Calculations on tin on the gallium site with added hydrogen near the interface of a-HfO2 on a-InGa3Zn2O8 (1.2 Å deep in a-InGa3Zn2O8, measured from interface 1) with TASK (remark: one site in one model; a metastable level in HSE06; the glass itself may hold the carrier; includes a wider rearrangement of the stack; its depth differs with its charge; the same calculation in HSE06 missed its lab check) yield a trap energy ET − EV for the +1/0 transition, with respect to the a-InGa3Zn2O8 valence band of 1.96 eV.